Computed values

Compound  Case  Theory  Remark  Shortest Se-C distance (center to ligand) [Å]  Longest Se-C distance (center to ligand) [Å]  C-Se-C angle [degrees]
gaseous Se(vinyl)2⁻  doublet, anion of: divinylselenium  ωB97X-D3(BJ)  the ion is at best metastable  1.881  2.460  89